Simulation summary

Calculations on an intermediate in the gas-phase ligand metathesis WBr5 + BH3 → WHBr4 + BH2Br (doublet, with both the old and the new bonds) with PW6B95-D3(BJ)//ωB97X-D3(BJ) (remark: not checked against measurements; strong spin-orbit coupling is left out) yield a H(298 K) − ΣH(free reactants, 298 K) of -90.1 kJ mol⁻¹.

Calculations on Al(CH$_3$)$_2$Cl + CH$_3$ → Al(CH$_2$)(CH$_3$)Cl + CH$_4$ (abstraction, gas phase) with PBE0-D3(BJ)//ωB97X-D3(BJ) (remark: the same calculation in ωB97M-V missed its lab check on activation energies) yield a 298 K activation enthalpy for the doublet channel measured from the separated-reactant asymptote of 30.9 kJ mol⁻¹.

Calculations on gaseous MoCl3(NMe2) (name: trichloro(dimethylamido)molybdenum) with B2GP-PLYP-D3(BJ)//ωB97X-D3(BJ) (remark: the singlet is spin-contaminated, so the true gap is probably about twice this) yield a triplet-to-singlet electronic energy change of 0.28 eV.

Calculations on a surface Al atom (bonded to 6 Ni and 4 Al, and to B of the adsorbate; 0.1 Å above the adsorbate-free surface's top heavy atom) beside intact adsorbed BH3 on NiAl(110) (clean surface) (adsorbed at an areal density of 1.08/nm²) with r2SCAN on r2SCAN+rVV10 geometries yield a Bader charge on Al in the ground state of 1.81 e and a final-state Bader charge of Al, including the core-hole charge of 0.31 e.

Calculations on interstitial N in a stack of amorphous SiO2 between TaN(001) electrodes with 4.0 more O per nm² (2.0 Å from the electrode's outer plane at interface 1, 8.0×10¹³ per cm²) with r²SCAN (remark: one site in one model; includes a wider rearrangement of the stack; not checked against measurements) yield a formation energy with E$_F$ at the electrode Fermi level, relative to N$_2$ molecules of -0.51 eV.

With r2SCAN with half a core hole, we obtain for an O atom (neighbours In at 2.04 Å (which has 5 O), In at 2.14 Å (5 O), In at 2.17 Å (6 O)) in amorphous In-Ga-Zn-O (In:Ga:Zn = 10:1:1) (quenched, defect-free, sample ID 4, 1 eV broadening applied, energy calibrant: measured ZnO peak) (remark: not checked against measurements; a learned potential made the glass) an O K-edge XAS peak cross-section (1st of 3 peaks) of 1.14 Mb, an oxygen K-edge photoabsorption cross section at peak 2 of 3 of 0.91 Mb and an absolute height of the 3rd of 3 oxygen K-edge absorption peaks of 0.44 Mb.

With LAK on r2SCAN geometries, we obtain for an O atom (bonded to 2 In and 1 Ga; to 2 In and 2 Ga without the defect; 2.55 Å from the defect) at an O vacancy (charge 0; the missing O was bonded to 2 In and 1 Ga; nearest metals Ga at 1.5 Å, In at 1.7 Å, In at 2.7 Å, Ga at 3.1 Å and Ga at 3.2 Å) in amorphous In-Ga oxide (In:Ga = 1:1) (remark: such values missed their lab check; a learned potential made the glass) an electric quadrupole coupling constant C_Q of the O-17 nucleus of 3.90 MHz.

With transition-state theory on CCSD(T)//PBE0-D3(BJ), we obtain for the gas-phase reaction RhHF2 → RhF + HF (remark: not checked against measurements; a large T1 diagnostic; the program warned about an electronic state) a lg(k∞/s⁻¹) at T = 200 °C of 8.1, a lg(k∞/s⁻¹) at T = 300 °C of 9.0 and a lg(k∞/s⁻¹) at T = 400 °C of 9.7.

Calculations on the vacancy–vacancy complex (V$_\text{N}$–V$_\text{Ga}$) in wurtzite GaN [P6$_3$mc] (charge 0, atom: Ga with 3 N at 1.86 to 1.88 Å, 2.3 Å from the defect) with r2SCAN ΔSCF (remark: such values missed their lab check, which had only other elements; less sure, as charge may have moved towards the hole) yield a Ga 2p core-level binding energy shift from the defect-free crystal of 1.00 eV and a final-state contribution to the Ga 2p core-level shift relative to the perfect crystal of -0.18 eV.

Calculations on the hydrogen interstitial in tetragonal rutile SnO$_2$ (lowest formation energy configuration for each q) with r²SCAN (remark: not checked against measurements) yield a relaxation volume in charge state +1 with the Fermi level at the valence band maximum of 2.0 Å³, a V$_{rel}$ (q = +1, E$_F$ = CBM) of 10.6 Å³, a gradient of formation energy against tensile biaxial strain, (001) plane, charge +1, p-type limit (E$_F$ at VBM) of -30 meV/%, a strain derivative of the defect formation energy for uniaxial stress along [100] (tensile strain positive), charge state +1, E$_F$ at the VBM, minimum over defect orientations of -36 meV/% and a strain coefficient of the formation energy (tension positive) for uniaxial loading along [100] with free lateral relaxation, most positive over orientations, charge +1, Fermi level at E$_V$ of 24 meV/%.

Calculations on monolayer NbOCl$_2$ in the NbOI$_2$ structure (at -2% strain along the halogen-bridged axis with the other axis held, relaxed from a polar start) with LDA (remark: the same calculation in r2SCAN+rVV10 missed its lab check) yield a polar displacement of the metals along the metal-oxygen chain axis of 0.064 Å.

With HSE06 on r2SCAN geometries, we obtain for an In atom (bonded to 5 O; 3.48 Å from the defect) at interstitial H (charge -1; as a hydroxyl; nearest metals Zn at 2.4 Å, Zn at 2.5 Å, In at 2.6 Å, Zn at 3.0 Å and Ga at 3.4 Å) in a-InGaZnO$_4$ (remark: such values missed their lab check, which had only other elements; a learned potential made the glass; metals trap two of the electrons, and in HSE06 such forms are almost never as stable as charge +1) a ¹¹⁵In NMR quadrupolar coupling parameter C_Q of 216 MHz.

Calculations on the hcp Ru(0001) / 7.1 Cl atoms per nm² / fcc Rh(111) junction (ordered bottom → top, strained ≤0.3%, close-packed directions in parallel) with r2SCAN + Landauer transport (remark: this method missed its lab check on sharp joins of pure metals; an idealized interface; it has moments that may be an artifact) yield an area-specific resistance of 1.15 fΩ m², an average reflection probability R for electrons incident from the lower Ru side of 65.1 %, a 1 − T̄ for electrons incident from the upper Rh (T̄ = mean transmission probability) of 72.5 % and a Landauer G/A of 0.5977 ×10¹⁵ S/m².

Calculations on the etch reaction CaF2(s) + Hacac(g) → CaF(acac)(g) + HF(g) of CaF$_2$ in its bulk form [Fm-3m] with RPBE//r2SCAN+rVV10 (remark: only r2SCAN+rVV10 has a lab check's verdict) yield a net reaction energy per atom removed of 2.73 eV.

Calculations on the band of the N-C stretch of CH3 bonded to N (mixed with the rock of CH3 bonded to C; the higher in wavenumber of 2 such; one mode per cell) at the reacting site after the step Hf(NEtMe)4 → Hf(NEtMe)3* + NEtMe* on bare (0001) surface of β-Si$_3$N$_4$ (lateral cell size 1.5 nm²) with PBEsol (remark: not checked against measurements; the product may have lower forms; rough, from few k-points) yield an absolute IR intensity A per cell (E ∥ surface, both directions summed) of 100 km/mol.

Calculations on an In atom (neighbours O at 2.10, 2.11, 2.16, 2.18 and 2.22 Å; nearest metal Ga at 3.14 Å; 2.83 Å from the defect) at interstitial H (charge 0; as H on metal; nearest metals Zn at 1.9 Å, Zn at 1.9 Å, In at 2.8 Å, In at 3.0 Å and Ga at 3.2 Å) in amorphous In-Ga-Zn-O (In:Ga:Zn = 2:3:1) with r²SCAN (remark: a learned potential made the glass; this form is never the stable one in HSE06) yield a s-projected atomic spin population (PAW sphere) of -0.001 electrons, a p-electron spin moment of the atom within its PAW sphere of -0.001 electrons and a net spin of d character in the atom's projector augmented-wave sphere of 0.001 electrons.

With HSE06, we obtain for Cl_Se in free-standing monolayer Janus 2H-WSSe (remark: a further charge may be stable; a charge is only barely stable) an equilibrium charge state at midgap of 1 e, a most positive stable charge state of 1 e and a q$_{min}$ (stable charge states) of -1 e.

Calculations on a two-atom system of uncharged Ti and Ba in free space (lowest-energy electronic solution found, vs. two non-interacting atoms) with scalar-relativistic Hartree-Fock (remark: not checked against measurements) yield an E$_{int}$ at R = 0.3 Å of 7793.4 eV, an E$_{int}$ at R = 0.35 Å of 5276.0 eV, an E$_{int}$ at R = 0.4 Å of 3728.3 eV, an E$_{int}$ at R = 0.45 Å of 2716.2 eV, an E$_{int}$ at R = 0.5 Å of 1986.4 eV and an E$_{int}$ at R = 0.6 Å of 1091.4 eV.

With r2SCAN+rVV10, we obtain for LaGaO$_3$ perovskite (SG Pnma, σ$_{ij}$ = 0, pseudocubic a ≤ b ≤ c) (remark: this method missed its lab check) a frequency of the a-polarised soft phonon of 162 1/cm, a soft phonon frequency for polarization along b of 152 1/cm, a frequency of the soft mode polarized along c of 152 1/cm, a relative weight of the soft mode in the phonon part of the permittivity (E ∥ a) of 0.41, a proportion of the ionic dielectric response along b arising from the soft phonon of 0.31 and a proportion of the ionic dielectric response along c arising from the soft phonon of 0.31.

Calculations on a (111) superlattice of perovskite SrTiO3 and LaAlO3 (3 and 1 cation planes in turn, stress-free, space group P1, pseudocubic axes a ≤ b ≤ c, single domain at 0 K and fixed strain) with PBEsol (remark: the same calculation in r2SCAN+rVV10 missed its lab check; a very soft mode makes the permittivity uncertain normal to the layers; the cell is polar, so this may be a frozen ferroelectric's response; omits the quantum motion that keeps real SrTiO3 non-polar) yield a mean static dielectric constant ε$_0$ of 72.4, a static dielectric constant perpendicular to the layers of 79.3, a static dielectric constant along a of 68.7, a static dielectric constant along b of 76.7 and a c-axis static dielectric constant of 72.0.

Calculations on tetragonal (P42/nmc) Hf$_{0.5}$Zr$_{0.5}$O$_2$ doped with Ge on 3.12% of the cation sites, plus uncompensated vacancies on 3.12% of the O sites (relaxed lattice parameters and positions (zero stress), one Zr$_{16}$Hf$_{15}$GeO$_{62}$ SQS, no configurational averaging) with PBEsol (remark: the same calculation in r2SCAN+rVV10 missed its lab check; linear only in small fields; functionals disagree widely) yield a mean static k value at fixed strain of 94.3, a lowest principal static κ at fixed strain of 20.5, a middle eigenvalue of the static dielectric tensor at fixed strain of 80.2 and a largest principal low-frequency dielectric constant, clamped (fixed strain) of 182.1.

With ωB97X-D3(BJ), we obtain for the prereaction complex for gas-phase formation of PtH(OH)Cl2(CO)2 from PtCl2(CO)2 and H2O by oxidative addition (OA) (in the singlet electronic state) a scissile O–H bond distance of 0.97 angstrom, a Mayer bond index of the O-H bond that the reaction cleaves of 0.97, a r(Pt–O) for the bond made in the reaction of 3.31 angstrom, a Pt–O Mayer BO (bond made in the reaction) of 0.07, a r(Pt–H) for the bond made in the reaction of 3.07 angstrom and a Pt–H Mayer BO (bond made in the reaction) of 0.00.

With rev-vdW-DF2, we obtain for SiH$_3$I* on Si-terminated C54-TiSi$_2$(111) precovered with 15.4 Si*/nm² (simulation cell of 1.36 nm² in the surface plane) (remark: this method missed its lab check on clean surfaces; the layer is metastable) an adsorption energy (negative values indicate binding) of -0.50 eV.

With transition-state theory on ωB97M-V//PBE0-D3(BJ), we obtain for the gas-phase reaction Si(nPr)Cl3 + NH3 → Si(nPr)Cl2(NH2) + HCl (remark: not checked against measurements; the barrier from the reactants' complex may be much higher) a log10(k′/s⁻¹), with k′ the pseudo-first-order rate constant at 100 Pa co-reactant and 200 °C of -4.0, a log10(k′/s⁻¹), with k′ the pseudo-first-order rate constant at 100 Pa co-reactant and 300 °C of -2.9 and a log10(k′/s⁻¹), with k′ the pseudo-first-order rate constant at 100 Pa co-reactant and 400 °C of -2.2.

Calculations on a freestanding 1.25 nm thick membrane with (001) surface orientation, made of TiSi [Pnma] (20 atomic planes, Si/Ti termination top and bottom, bulk-truncated distance to the next Si/Ti layer 1.13 Å, 300 K, I ∥ [010]) with RPBE on rescaled r2SCAN geometries (remark: not checked against measurements) yield a width-normalized ballistic conductance at ΔE$_F$ = -0.2 eV of 6.29 G₀/nm, a width-normalized ballistic conductance at ΔE$_F$ = -0.1 eV of 5.96 G₀/nm, a width-normalized ballistic conductance at ΔE$_F$ = +0.1 eV of 5.04 G₀/nm and a width-normalized ballistic conductance at ΔE$_F$ = +0.2 eV of 4.76 G₀/nm.

Calculations on O_Ti in Ti$_5$Si$_3$(0001) (Si/Ti-terminated, site depth 0.2 Å) (O moves off-site on relaxation) with r2SCAN+rVV10 on rescaled rev-vdW-DF2 geometries (remark: the same calculation in rev-vdW-DF2 missed its lab check on pure metals; the slab may have a lower magnetic state; reference state: metastable, as the impurity lies lower away from the site) yield a segregation energy E$_{seg}$ with respect to the same type of site at a depth of 5.1 Å (negative if this site is favoured) of -1.78 eV.

With PBEsol, we obtain for BaCd$_{11}$ [I4$_1$/amd] (relaxed using the r2SCAN functional) a v$_F$ (Fermi-surface average) of 8.08 ×10⁵ m/s.

Calculations on the surface step H$_2$O* + Cl* → HCl* + OH* on the (211) face of rhodium with optB88-vdW//rev-vdW-DF2 (remark: the same calculation in rev-vdW-DF2 missed its lab check; freeing the products takes more than this barrier; a reactant or product has no intact minimum) yield an activation barrier with respect to the separately adsorbed reactants of 1.21 eV.

Calculations on the reaction Si-CH3 + H2 → Si-H + CH4 of one molecule with one Si-CH3 bond in a-SiCN:H with 39 at.% H (modeled as Si$_{36}$N$_{22}$C$_{28}$H$_{54}$) (single typical site: bond length 1.87 Å, Si under attack with 2 N and 2 C neighbors, departing C with 3 H and 1 Si neighbors and angles to the bond of 107°, 111° and 115°) with transition-state theory on r2SCAN+rVV10 (remark: not checked against measurements; the glass is a bond-switching model; other bonds change too; may be several orders of magnitude too high; no tunnelling or back reaction) yield a base-10 logarithm of the unimolecular rate constant in s⁻¹ for reaction of the pre-reactive complex at 25 °C of -37.4 and a log₁₀ of the pseudo-first-order rate constant per bond in s⁻¹, in equilibrium with gas at 1 bar and 25 °C of -41.3.

Calculations on gaseous CH2NHMe (name: methylaminomethyl radical) with binary-encounter-Bethe (BEB) theory on Hartree-Fock orbitals with an ωB97M-V threshold (remark: not checked against measurements) yield a 8 eV total electron ionisation (EI) cross-section of 0.215 Å², a 10 eV total electron ionisation (EI) cross-section of 0.506 Å², a 12 eV total electron ionisation (EI) cross-section of 0.817 Å², a 15 eV total electron ionisation (EI) cross-section of 1.38 Å², a 20 eV total electron ionisation (EI) cross-section of 2.90 Å² and a 30 eV total electron ionisation (EI) cross-section of 5.38 Å².

Calculations on interstitial O in amorphous In-Ga-Zn oxide (In:Ga:Zn = 5:1:6) (at a site where it rests at charge 0 as a peroxide ion, with O bonded to Zn at 2.04 Å, In at 2.22 Å, and O bonded to In at 2.36 Å, In at 2.44 Å, In at 2.47 Å) with r²SCAN (remark: a learned potential made the glass; not checked against measurements, and a related check on crystals missed; a single hole may be bound too weakly; one site in one model; includes a lasting rearrangement of the glass) yield an effective electron correlation energy (U) of -0.63 eV.

With r²SCAN, we obtain for Mg-Si co-doped wurtzite AlN with 4.17% Mg and 4.17% Si on the cation sites (relaxed lattice parameters and positions (zero stress), one Al$_{44}$Mg$_2$Si$_2$N$_{48}$ SQS, no configurational averaging) an open-circuit longitudinal sound velocity along the c axis of 11.12 km s⁻¹.